Ag2ZnSiS4 [Pc], (010) surface
functional: r2SCAN+rVV10
electron affinity at the semilocal level: 3.96 eV
ionisation energy I at the semilocal level: 6.21 eV

tetragonal Ag₃InGa₂S₆ [I4̄], (103) surface
functional: r2SCAN+rVV10
electron affinity at the semilocal level: 4.60 eV
ionisation energy I at the semilocal level: 5.95 eV

α-lead tin fluoride, (001) surface
functional: r2SCAN+rVV10
remark: the crystal distorts in a learned potential
electron affinity at the semilocal level: 2.32 eV
ionisation energy I at the semilocal level: 6.06 eV

TiSi2O6 [C2/c], (110) surface
functional: r2SCAN+rVV10
remark: about 0.5 eV more on a face of like energy
electron affinity at the semilocal level: 4.04 eV
ionisation energy I at the semilocal level: 7.92 eV